Simulation summary

Ti3C2Ge MAX phase, -1% [1-100] uniaxial strain
functional: PBEsol
unit-cell parameter a: 3.045 Å
lattice constant c: 17.76 Å
density ρ: 5.561 g/cc
mean nearest-neighbour distance: 2.192 Å
minimum distance from Ti to its nearest neighbors: 2.066 Å
maximum first-shell Ti–neighbour separation r_max: 2.178 Å
experimental value: unstrained Ti3C2Ge (P63/mmc): density = 5.55 g/cm³; unstrained Ti3C2Ge (Ti3SiC2 type, P63/mmc): a = 3.077, c = 17.76 Å